SiN(CH3)2* + H* ⟶ HN(CH3)2* + Si* over the Si termination of HfSi(210) (axes b < c < a) | optB88-vdW//rev-vdW-DF2 (remark: the same calculation in rev-vdW-DF2 missed its lab check) | activation barrier from reactants adsorbed at infinite separation 1.62 eV
non-crystalline Ga-Zn oxide of metal composition Ga:Zn = 2:1, Ga atom (neighbours O at 1.80, 1.85, 1.88 and 1.93 Å; nearest metal Ga at 2.76 Å; 2.39 Å from the defect) at an O vacancy (charge +2; the missing O was bonded to 2 Ga and 1 Zn; nearest metals Ga at 2.0 Å, Ga at 2.4 Å, Zn at 2.9 Å, Ga at 3.0 Å and Zn at 3.7 Å) | HSE06 ΔSCF on r2SCAN geometries (remark: not checked against measurements; a learned potential made the glass; includes a lasting rearrangement of the glass; without the cell's charged background, about 0.2 eV higher per unit of positive charge) | Ga 2p chemical shift in binding energy, referenced to the average of all Ga sites in the defect-free film 0.70 eV
otherwise hydrogen-saturated 2×1 silicon (001) surface, gain peak (mostly the O-H stretch of OH bonded to Ge) in the infrared difference spectrum (after less before, reacting groups only, field normal to the surface, 20 cm-1 line width) of the step H2O(g) → OH* + H* (at the two atoms of one dimer (bare Ge and bare Ge)), cell area 2.4 nm² | r2SCAN+rVV10 (remark: not checked against measurements; the product may have lower forms) | integrated absorption intensity A gained per cell, as for one IR line of equal height 16 km/mol
Sn at the Σ3 (111)[1-10] symmetric tilt grain boundary in bcc W, one solute atom per 0.70 nm² | DFT (PBEsol) (remark: the same calculation in r2SCAN missed its lab check) | lowest segregation energy, referenced to a substitutional site in bulk W (negative values favour segregation) -1.51 eV
a-In–Ga–Zn–O with cation ratio In:Ga:Zn = 2:1:2, Zn atom (bonded to 4 O at 1.94 to 2.05 Å) (the lower in coupling of 2 such), pristine structure from quench run 5 | HSE06 on r2SCAN geometries (remark: such values missed their lab check; a learned potential made the glass) | ⁶⁷Zn quadrupole coupling constant (C_Q) 13.7 MHz
a-In–Ga–Zn–O with cation ratio In:Ga:Zn = 4:1:1, O atom (bonded to 1 In, 1 Ga and 2 Zn; 3.90 Å from the defect) at interstitial H (charge -1; as a hydroxyl; nearest metals Zn at 2.4 Å, In at 2.7 Å, In at 3.1 Å, Ga at 3.1 Å and Ga at 3.2 Å) | DFT (r2SCAN) (remark: such values missed their lab check; a learned potential made the glass; it may ionize in a larger cell; metals trap two of the electrons, and in HSE06 such forms are almost never as stable as charge +1; includes a lasting rearrangement of the glass) | ¹⁷O C_Q -3.51 MHz | asymmetry η_Q of the quadrupole coupling tensor 0.69
O-doped GaP (F-43m, 3.9×10²⁰ cm⁻³, 1.56% of P sites substituted), neutral dopants on a regular lattice, r2SCAN cell of the dopant-free crystal, SOC off | LAK on r2SCAN geometries (remark: not checked against measurements) | folding-corrected conduction band slope dE/dk relative to the undoped band's, at the energy one electron per dopant would fill up to 0.93 | Bloch spectral weight of the unfolded CB where E_F would lie if each dopant donated one electron 94 % | O contribution to the conduction band at the energy reached by filling it with one electron per dopant 0.6 % | CB weight on replaced host atom (undoped, at E_F for n = N_dopant) 0.6 %
the aqueous oxidation of the Si-Si bond of SiH2F-SiH3 (a cluster model of silicon) by H2SO5, 3 further explicit waters, etchant at 1 mol/L, its parts already together, multistep oxidation | ωB97M-V/SMD//B3LYP-D4 (remark: this method missed its lab check) | gas-phase ΔE_el part of the activation Gibbs energy at 25 °C 71.1 kJ mol⁻¹ | implicit-solvent correction to the activation free energy at 25 °C -22.6 kJ mol⁻¹ | ZPE part of the Gibbs barrier (25 °C) -5.7 kJ mol⁻¹ | thermal enthalpy term ΔH‡_therm of the Gibbs energy of activation at 25 °C 1.0 kJ mol⁻¹ | activation entropy term −TΔS‡ at 25 °C 47.7 kJ mol⁻¹